LDA gives the (100) surface of SrMgHfPt2 (I-4m2) (4.3 Å film) (remark: doubtful) an E_vac − EF of 2.50 eV.
r²SCAN+SOC predicts that the (001) facet of gallium monoxide (GaO) (P4₁2₁2, no. 92) (6.7 Å film) has an E_vac − EF of 5.69 eV.
HSE06 gives a (10-10)-oriented film of Ir3 Ti4 (about 13 Å thick, with Nb for the outermost Ti) an E_vac − EF of 3.78 eV.
r²SCAN gives a (110)-oriented film of Al1 Co2 Ga1 (about 8 Å thick, with In for the outermost Al) an E_vac − EF of 4.60 eV.
PBEsol predicts that a (10-11) film of ZrB2 (about 13 Å thick, with Ti for the outermost Zr) has an E_vac − EF of 4.74 eV.
HSEsol predicts that a Cu1 Pt1 Sb1(110) slab (F-43m, no. 216) (12.9 Å film) has an E_vac − EF of 4.90 eV.
PBEsol predicts that a Ba1 Si1 Zn1(11-20) slab (P6₃/mmc, no. 194) (6.4 Å film) has an E_vac − EF of 3.28 eV.
HSE06 predicts that an Al3 Ca3 Ni1 Si2(10-10) slab (P-62m, no. 189) (17.7 Å film) has an E_vac − EF of 3.06 eV.
r²SCAN gives a (010) film of VRh5 (about 11 Å thick) an E_vac − EF of 4.65 eV.
r²SCAN predicts that a C1 Mo2 Pt1(10-10) slab (P-3m1, no. 164) (5.0 Å film) has an E_vac − EF of 4.29 eV.
HSE06 gives an As1 Au1 Zr4(101) slab (P4/mcc, no. 124) (6.3 Å film) an E_vac − EF of 3.56 eV.
r²SCAN predicts that a (10-10)-oriented film of Al1 La2 Pd6 (about 10 Å thick (on the ordered crystal's own axes), with Y for the outermost La) has an E_vac − EF of 3.64 eV.